{"formula": "Ru₅RhPt₂", "sg": "P3m1", "case": "(112̄0) surface plane, 5.4-Å-thick slab", "xc": "PBEsol", "work function [eV]": 4.81}
{"formula": "Y₆GaSn₂", "sg": "P6̄2m", "xc": "OFR2", "remark": "doubtful: it includes the strain energy of another functional's geometry", "energy of formation [eV/atom]": -0.60}
{"formula": "Hf8Sn", "sg": "I4/mmm", "case": "(100) surface, 9.5 Å film", "xc": "SCAN+rVV10", "remark": "doubtful: it includes the strain energy of another functional's geometry", "surface energy [J/m2]": 2.28}
{"formula": "Cd₂HgTe₃", "sg": "Cmc2₁", "xc": "Stillinger-Weber (force field)", "shear modulus (Hill average) [GPa]": 17.98, "Young's modulus (Hill average) [GPa]": 47.27, "energy of mixing from CdTe and HgTe in the P63mc structure [meV/atom]": 0.009, "Poisson's ratio (Hill average)": 0.315, "longitudinal speed of sound in a polycrystal [km/s]": 3.174, "transverse speed of sound in a polycrystal [km/s]": 1.650}
{"formula": "YMn₂Ga₂C", "sg": "P4/mmm", "case": "neutral Mn vacancy, 24 atoms per supercell, pure elements as reference", "xc": "PET-OMat-S (machine-learned potential)", "defect formation energy [eV]": 2.09}
{"formula": "TiTa4Mo", "sg": "P-1", "xc": "OFR2", "calculated band gap [eV]": 0.00}
{"formula": "MgLa₂Pt₃Zn₄", "sg": "C222", "case": "Hg substituting for Zn (site 1 of 3), 1 in every 12 substituted", "xc": "HSE06", "density of states within about 0.4 eV of the Fermi level [states/eV per atom]": 0.426}
{"formula": "TiZrSeTe₃", "sg": "P1", "xc": "r2SCAN", "density of states within about 0.4 eV of the Fermi level [states/eV per atom]": 0.325}
{"formula": "Ta₄AlGe", "sg": "I422", "case": "(100) surface plane, 12.5-Å-thick slab", "xc": "rev-vdW-DF2", "density of states within about 0.2 eV of the Fermi level [states/eV per atom]": 0.728}
{"formula": "A15 V₃Al", "case": "Hg substituting for Al, 1 in every 8 substituted", "xc": "SevenNet-l3i5 (machine-learned potential)", "substitution energy [eV]": 1.42}
{"formula": "hexagonal perovskite BaNiO₃", "case": "Ge substituting for O, 1 in every 18 substituted", "xc": "DD-r2SCANH", "calculated widest gap near the Fermi level [eV]": 1.444, "calculated gap between filled and empty levels [eV]": 1.444, "net spin moment of the cell [μB]": 2, "largest spin moment on one atom [μB]": 0.956}
{"formula": "Ba₂AgSi", "sg": "R3m", "xc": "LDA", "density of states within about 0.2 eV of the Fermi level [states/eV per atom]": 0.485, "mean Fermi velocity [10⁵ m/s]": 3.203}
{"formula": "Ac₂SiBr₂", "case": "neutral Ac vacancy in a sheet, 35 atoms per supercell, pure elements as reference", "xc": "PBEsol", "defect formation energy [eV]": 5.03}
{"formula": "VW4Si3", "sg": "I4/mcm", "xc": "PBEsol", "energy of formation [eV/atom]": -0.36}
{"formula": "TiHf2TaSe8", "sg": "C2/m", "xc": "MS-B86bl", "remark": "doubtful: it includes the strain energy of another functional's geometry", "energy of formation [eV/atom]": -1.08}
{"formula": "Ba₂LaRuO₆", "sg": "P1̄", "case": "Ir substituting for Ru, 1 in every 4 substituted", "xc": "PBEsol", "remark": "not the ground state; doubtful: the moment doesn't fit the electron count, so bands are partly filled on this k-mesh", "net spin moment of the cell [μB]": 6.779, "largest spin moment on one atom [μB]": 1.617}